{"formula": "intermetallic Ti4RhCu3", "sg": "No. 99", "xc": "r2SCAN", "density [g/cm³]": 7.012, "mean distance to the nearest neighbour [Å]": 2.573, "lattice constant a [Å]": 4.373, "lattice constant c [Å]": 6.007, "mean distance from the Rh site to its 14 nearest neighbours [Å]": 2.801}
{"formula": "CsRbTe (cesium rubidium telluride)", "sg": "No. 131", "xc": "r2SCAN", "density [g/cm³]": 3.396, "mean distance to the nearest neighbour [Å]": 3.802, "lattice constant a [Å]": 6.214, "lattice constant c [Å]": 8.761, "shortest distance from Rb to another atom [Å]": 3.802}
{"formula": "K2AuH5 (potassium gold hydride)", "sg": "No. 107", "xc": "HSE06", "density [g/cm³]": 3.301, "mean distance to the nearest neighbour [Å]": 1.978, "lattice constant a [Å]": 5.717, "lattice constant c [Å]": 8.625, "mean distance from the K site to its 10 nearest neighbours [Å]": 2.958}
{"formula": "CaPdO3 (calcium palladium oxide)", "sg": "No. 12", "xc": "r2SCAN", "density [g/cm³]": 5.118, "mean distance to the nearest neighbour [Å]": 2.071, "lattice constant a [Å]": 9.510, "lattice constant b [Å]": 5.249, "lattice constant c [Å]": 5.321, "β of the conventional cell [°]": 108.1}
{"formula": "BaCaBiTaO6", "sg": "No. 8", "xc": "r2SCAN", "density [g/cm³]": 7.412, "mean distance to the nearest neighbour [Å]": 2.110, "lattice constant a [Å]": 10.19, "lattice constant b [Å]": 5.960, "lattice constant c [Å]": 5.955, "β of the conventional cell [°]": 124.8}
{"formula": "Nb2CN", "sg": "Amm2", "xc": "r2SCAN", "density [g/cm³]": 7.416, "mean distance to the nearest neighbour [Å]": 2.105, "lattice constant a [Å]": 5.879, "lattice constant b [Å]": 9.171, "lattice constant c [Å]": 5.279, "mean distance from the Nb site to its first shell of neighbours [Å]": 2.170}
{"formula": "Pd3FeAg2", "sg": "P4/mmm", "xc": "r2SCAN", "density [g/cm³]": 10.63, "mean distance to the nearest neighbour [Å]": 2.697, "lattice constant a [Å]": 2.901, "lattice constant c [Å]": 10.97, "mean distance from the Ag site to its 14 nearest neighbours [Å]": 2.976}
{"formula": "CdAl2Te4", "sg": "I422", "xc": "r2SCAN", "density [g/cm³]": 5.162, "mean distance to the nearest neighbour [Å]": 2.742, "lattice constant a [Å]": 8.061, "lattice constant c [Å]": 6.701, "mean distance from the Cd site to its 8 nearest neighbours [Å]": 3.406, "observed": "CdAl2Te4 (defect chalcopyrite, I-4): density = 5.1 g/cm³ (structure assignment uncertain)"}
{"formula": "TeSe2", "sg": "No. 166", "xc": "r²SCAN+D3(BJ)", "density [g/cm³]": 5.664, "mean distance to the nearest neighbour [Å]": 2.814, "lattice constant a [Å]": 3.935, "lattice constant c [Å]": 18.73, "shortest distance from Te to another atom [Å]": 2.814}
{"formula": "CsRbCaBr4", "sg": "I4mm", "xc": "r2SCAN", "density [g/cm³]": 3.390, "mean distance to the nearest neighbour [Å]": 3.031, "lattice constant a [Å]": 5.651, "lattice constant c [Å]": 17.73, "mean distance from the Br site to its first shell of neighbours [Å]": 2.843}
{"formula": "Mg2Cd3ZnS6 (magnesium cadmium zinc sulfide)", "sg": "No. 21", "xc": "r2SCAN", "density [g/cm³]": 3.803, "mean distance to the nearest neighbour [Å]": 2.433, "lattice constant a [Å]": 5.721, "lattice constant b [Å]": 17.17, "lattice constant c [Å]": 5.722, "mean distance from the S site to its 4 nearest neighbours [Å]": 2.479}
{"formula": "In5Al3Sb8", "sg": "R3m", "xc": "r2SCAN", "density [g/cm³]": 5.128, "mean distance to the nearest neighbour [Å]": 2.747, "lattice constant a [Å]": 4.533, "lattice constant c [Å]": 88.93, "mean distance from the Sb site to its 4 nearest neighbours [Å]": 2.778}
{"formula": "HfSnSe2Te2", "sg": "No. 6", "xc": "r²SCAN+D3(BJ)", "density [g/cm³]": 6.662, "mean distance to the nearest neighbour [Å]": 2.735, "lattice constant a [Å]": 6.604, "lattice constant b [Å]": 3.834, "lattice constant c [Å]": 6.992, "β of the conventional cell [°]": 90.27}
{"formula": "MgMoBr6 (magnesium molybdenum bromide)", "sg": "No. 148", "xc": "PBEsol", "density [g/cm³]": 4.748, "mean distance to the nearest neighbour [Å]": 2.541, "lattice constant a [Å]": 6.454, "lattice constant c [Å]": 17.44, "mean distance from the Br site to its 2 nearest neighbours [Å]": 2.597}
{"formula": "GePb3C3Sn", "sg": "No. 25", "xc": "r²SCAN+rVV10", "density [g/cm³]": 8.502, "mean distance to the nearest neighbour [Å]": 2.325, "lattice constant a [Å]": 3.783, "lattice constant b [Å]": 3.919, "lattice constant c [Å]": 11.19, "mean distance from the Pb site to its first shell of neighbours [Å]": 2.324}
{"formula": "intermetallic TiPtRhZn", "sg": "No. 119", "xc": "r2SCAN", "density [g/cm³]": 11.96, "mean distance to the nearest neighbour [Å]": 2.671, "lattice constant a [Å]": 4.043, "lattice constant c [Å]": 6.984, "mean distance from the Rh site to its 12 nearest neighbours [Å]": 2.734}